Ba4Ca3Mg in P4/mmm by DFT-r2SCAN → K_0 13 GPa
La2Mg16Sn in R3m by DFT-r2SCAN → K_0 41 GPa
Y3AlO in Pm-3m by DFT-r2SCAN → K_0 89 GPa
Y2Ag3ZnAl4 in P-4m2 by DFT-r2SCAN → K_0 90 GPa